{"compound": "trigonal C1 Ga1 Nb1 Ta1", "space_group": "P3̄m1, No. 164", "method": "r2SCAN meta-GGA", "interband ε2 (3 eV)": 19, "interband ε2 (5 eV)": 11}